HISS predicts that Pt on Si's site in alpha-quartz SiO2 (P3221) (net spin 1 μB at charge +1 and 2 μB at charge 0) (remark: the spin is unsure) has a mass-weighted displacement ΔQ between the charge states (+1/0) of 3.92 amu^½ Å and a largest displacement of an atom between the charge states (+1/0) of 0.33 Å.
optB88-vdW//r2SCAN+rVV10 gives the reaction WF6 → WF5* + F* at a full inhibitor layer of aniline (bound by aniline → C6H6N* + ½ H2; 4.5 per nm²), less one molecule per cell, on clean TiN(100) (1.78 nm² cell) (remark: not checked against measurements; the top may be a constrained point on the way into the layer) a transition-state energy (relative to the separated reactants) of -0.59 eV and a shift of the transition-state energy by the inhibitor (inhibited less uninhibited surface, each at its best site) of 2.05 eV.
RPBE//r2SCAN+rVV10 predicts that the reaction Zn* + F* + CH3OH(g) → Zn(OCH3)* + HF(g) at a top Zn atom (originally bonded to 5 F) on ZnF2(110) (1.65 nm² cell) (remark: not checked against measurements) has a reaction energy of the ligand's uptake of 0.29 eV.
r²SCAN predicts that a Zn atom (bonded to 4 O; 2.80 Å from the defect) at an O vacancy (charge +2; the missing O was bonded to 1 In, 1 Ga and 2 Zn; nearest metals In at 2.2 Å, Zn at 2.6 Å, Zn at 2.8 Å, Ga at 2.9 Å and Zn at 3.0 Å) in In-Ga-Zn oxide (amorphous, 5:1:6 metal atomic ratio) (remark: not checked against measurements; a learned potential made the glass; the structure isn't a minimum in HSE06; without the cell's charged background, about 0.2 eV higher per unit of positive charge; with the core hole its sign may differ) has an initial-state Zn 1s binding-energy shift (relative to its element's mean in the defect-free film) of 0.55 eV and an initial-state Zn 1s binding-energy shift (relative to the same atom without the defect) of 0.22 eV.
GGA-PBEsol gives wurtzite GaN with Sc on 50% of the cation sites ((0001) film at -3% biaxial strain, one quasi-random Ga24Sc24N48 cell, uniform polarization reversal through the layered hexagonal structure) a spontaneous polarization (half the charge switched along c) of 120.7 μC/cm².
RPBE predicts that the (211) twin boundary of C11b WSi2 with an interstitial B atom (one solute atom per 0.85 nm²) (remark: not checked against measurements) has a segregation energy from an interstitial site in bulk WSi2 (negative if bound) (most stable site) of -1.91 eV.
r2SCAN-D4//ωB97X-D3(BJ) predicts that gaseous BMe2(NH3) (name: amminedimethylboron) (remark: not checked against measurements; the ion is at best metastable) has an anion vertical detachment energy (the anion is in loosely held pieces) of 0.38 eV.
r2SCAN+rVV10 predicts that a loss peak (mostly the O-H stretch of hydrogen-bonded OH bonded to two Hf) in the infrared difference spectrum (after less before, reacting groups only, field normal to the surface, 20 cm-1 line width) of the step Mo(CO)6 → Mo(CO)5* + CO on hydroxylated monoclinic HfO2(-111), with 2.3 terminal OH and 2.3 bridging OH per nm² (1.3 nm² cell) (remark: not checked against measurements; the product may have lower forms) has an infrared intensity lost (per cell, as that of one line of the same height) of 38 km/mol.
HSE gives a N–vacancy defect pair (N_O–Va_O) in sinoite (Si2N2O) (charge +2, spin 1/2, about Cs symmetry, nucleus: N with 3 Si at 1.71 to 1.73 Å, 2.67 Å from the atom with the most spin, mean of 2 alike) a net p spin on the atom (in its PAW sphere) of 0.038 electrons.
GGA-PBEsol gives intermetallic Zr3Ga5 (Cmcm) (r2SCAN structure, axes b < a < c) a ballistic conductance per area (across the (001) plane) of 0.343 ×10¹⁵ S/m², a ballistic conductance per area (across the (100) plane) of 0.309 ×10¹⁵ S/m², a ballistic conductance per area (across the (010) plane) of 0.308 ×10¹⁵ S/m², a ballistic conductance per area (across the (110) plane) of 0.309 ×10¹⁵ S/m², a ballistic conductance per area (across the (101) plane) of 0.327 ×10¹⁵ S/m² and a ballistic conductance per area (across the (011) plane) of 0.328 ×10¹⁵ S/m².
optB88-vdW//rev-vdW-DF2 predicts that Ni(CH3N(CH2)CH2CH2N(CH3)CH3)Cl2* on Ni/Si-terminated NiSi(111) (remark: the same calculation in rev-vdW-DF2 missed its lab check; some starts fell apart, so it may be short-lived) has a formation energy (against Ni(s), CH4(g), NH3(g), HCl(g) and H2(g)) of 1.54 eV.
HISS gives Ag at the Ga position in β-Ga2O3 (on the Ga site with 6 O neighbours at a mean 2.00 Å, net spin 1 μB at charge +1 and 2 μB at charge 0) (remark: such values missed their lab check) a relaxation energy (charge +1, from the geometry of charge 0) of 1.01 eV, a Huang Rhys factor (charge +1, from the geometry of charge 0) of 20, an effective phonon energy (charge +1, along the +1/0 configuration coordinate) of 43 meV, a relaxation energy (charge 0, from the geometry of charge +1) of 1.19 eV, a Huang Rhys factor (charge 0, from the geometry of charge +1) of 25 and an effective phonon energy (charge 0, along the +1/0 configuration coordinate) of 42 meV.